Calculated properties

| Crystal | Space group | System | Method | Remark | Result |
|---|---|---|---|---|---|
| Ti2Al3Ir3 | R-3m | - | GGA-PBEsol | - | density of states within about 0.4 eV of the Fermi energy 0.469 states/eV per atom; polycrystalline shear modulus in the Voigt-Reuss-Hill approximation 113.1 GPa; isotropic Young's modulus in the Voigt–Reuss–Hill (VRH) scheme 283.2 GPa; single-crystal elastic constant C11 376.3 GPa; single-crystal elastic constant C12 103.8 GPa; single-crystal elastic constant C13 96.36 GPa |
| Sc5Ge3 | P63/mcm | -1.5% biaxial strain in the (0001) plane | r2SCAN meta-GGA | doubtful: the average over energy may be far from the value at the Fermi level itself, and can even change the other way | density of states within about 0.4 eV of the Fermi energy 0.550 states/eV per atom |
| Zr8CoPd3 | #123 | constrained to the Ti8CoPd3 lattice | GGA-PBEsol | - | density of states within about 0.4 eV of the Fermi energy 0.714 states/eV per atom |
| InAl5N5Sb | #156 | - | rSCAN | - | density of states within about 0.4 eV of the Fermi energy 0.084 states/eV per atom |
| Fe9Co2Ni | #123 | - | r2SCAN meta-GGA | - | density of states within about 0.4 eV of the Fermi energy 0.467 states/eV per atom; spin polarization P close to the Fermi level -43.66 %; polycrystalline shear modulus in the Voigt-Reuss-Hill approximation 100.3 GPa; isotropic Young's modulus in the Voigt–Reuss–Hill (VRH) scheme 255.2 GPa; single-crystal elastic constant C11 333.5 GPa; single-crystal elastic constant C12 86.48 GPa |
| VW3Se5Te3 | #156 | - | HSE06 hybrid DFT | - | density of states within about 0.4 eV of the Fermi energy 0.290 states/eV per atom; spin polarization P close to the Fermi level 9.85 %; largest on-site spin moment 1.846 μ_B |
| MoAu5 | P2/m | +1.6% biaxial strain in the (001) plane, other dimensions held | HSE06 hybrid DFT | - | density of states within about 0.4 eV of the Fermi energy 0.320 states/eV per atom; largest on-site spin moment 2.818 μ_B |
| Hf2NbSnS8 | #10 | ε = +2% along [001], all other strain components zero | HSE06+D3(BJ) | - | density of states within about 0.4 eV of the Fermi energy 0.182 states/eV per atom; strain energy per atom 3.738 meV/atom; uniaxial stress σ (positive in tension) 2.818 GPa |
| Hf2Mn4Al3 | #164 | spin-restricted | WC | - | density of states within about 0.4 eV of the Fermi energy 1.264 states/eV per atom; energy difference ΔE with respect to the ferromagnetically initialised state 91.73 meV per Mn atom |
| Zr2WVS8 | #25 | - | r²SCAN+D3(BJ) | - | density of states within about 0.4 eV of the Fermi energy 0.430 states/eV per atom; spin polarization P close to the Fermi level 30.77 %; largest on-site spin moment 1.084 μ_B |
| W18O49 | P2/m | -0.75% biaxial strain in the (001) plane | BLYP | - | density of states within about 0.4 eV of the Fermi energy 0.185 states/eV per atom |
| NbWS2Se2 | #6 | - | r²SCAN+D3(BJ) | - | density of states within about 0.4 eV of the Fermi energy 0.346 states/eV per atom |
| CuCo2Al3 | #139 | - | r2SCAN meta-GGA | - | density of states within about 0.4 eV of the Fermi energy 0.471 states/eV per atom |
| ZrIrCuAl | #215 | - | r2SCAN meta-GGA | - | density of states within about 0.4 eV of the Fermi energy 0.536 states/eV per atom; relative energy E_rel (reference: F-43m ordering) 69.95 meV/atom |
| Co2Ir3NiAl6 | #6 | constrained to the Co2Cu3NiAl6 lattice | GGA-PBEsol | - | density of states within about 0.4 eV of the Fermi energy 0.375 states/eV per atom; spin polarization P close to the Fermi level 7.58 %; largest on-site spin moment 0.361 μ_B |
| Y5Sn3 | #193 | - | r2SCAN meta-GGA | - | density of states within about 0.4 eV of the Fermi energy 0.580 states/eV per atom |
| Sc3Ag2Cu | P-3m1 | - | r2SCAN meta-GGA | - | density of states within about 0.4 eV of the Fermi energy 0.789 states/eV per atom; polycrystalline shear modulus in the Voigt-Reuss-Hill approximation 34.55 GPa; isotropic Young's modulus in the Voigt–Reuss–Hill (VRH) scheme 91.99 GPa; single-crystal elastic constant C11 143.2 GPa; single-crystal elastic constant C12 69.97 GPa; single-crystal elastic constant C13 59.51 GPa |
| Ag2CuIn9 | #12 | - | r2SCAN meta-GGA | - | density of states within about 0.4 eV of the Fermi energy 0.360 states/eV per atom |
| AgNi8In3 | #160 | - | GGA-PBEsol | - | density of states within about 0.4 eV of the Fermi energy 1.087 states/eV per atom |
| Cr2MoVN4 | P3m1 | P3m1 order with 4% unlike pairs | HLE17 | - | density of states within about 0.4 eV of the Fermi energy 0.610 states/eV per atom |
| Ta7Co6 | #166 | (0001) plane strained biaxially by +1% | MVS | - | density of states within about 0.4 eV of the Fermi energy 1.027 states/eV per atom |
| Ti3Nb2V2N7 | #160 | 10 GPa | r2SCAN meta-GGA | - | density of states within about 0.4 eV of the Fermi energy 0.547 states/eV per atom |
| Co2AgS4 | #227 | 7.5 GPa | vdW-DF-cx | - | density of states within about 0.4 eV of the Fermi energy 0.491 states/eV per atom |
| Fe8Al3 | #166 | spin-restricted | OFR2 | - | density of states within about 0.4 eV of the Fermi energy 1.890 states/eV per atom; total energy with respect to the ferromagnetically initialised solution 461.9 meV per Fe atom |
| tantalum(IV) sulfide | #42 | initial structure Fmm2 | DFT-LDA | - | density of states within about 0.4 eV of the Fermi energy 0.644 states/eV per atom |
| NbPt3S8 | #164 | (0001) plane strained biaxially by +2.4% | rev-vdW-DF2 | - | density of states within about 0.4 eV of the Fermi energy 0.260 states/eV per atom; strain energy per atom 12.62 meV/atom; avg. in-plane stress (+ = tension) 4.485 GPa |
| Mo3TaSe8 | #164 | - | HSE06 hybrid DFT | - | density of states within about 0.4 eV of the Fermi energy 0.362 states/eV per atom |
| Sc2MnAgC | #123 | - | MVS | - | density of states within about 0.4 eV of the Fermi energy 0.492 states/eV per atom; largest on-site spin moment 3.538 μ_B |
| Mn3Co4Ga | #123 | - | r2SCAN meta-GGA | - | density of states within about 0.4 eV of the Fermi energy 0.763 states/eV per atom; spin polarization P close to the Fermi level 38.39 %; largest on-site spin moment 3.141 μ_B |
| SnPt3Se8 | #164 | - | r²SCAN+D3(BJ) | - | density of states within about 0.4 eV of the Fermi energy 0.143 states/eV per atom |
| V2Pt2Se7Te | #156 | in the ferromagnetic phase | rVV10 | - | density of states within about 0.4 eV of the Fermi energy 0.545 states/eV per atom; spin polarization P close to the Fermi level 66.48 %; largest on-site spin moment 1.409 μ_B |
| Ni8PdAuSn2 | #2 | - | SOGGA | - | density of states within about 0.4 eV of the Fermi energy 1.300 states/eV per atom |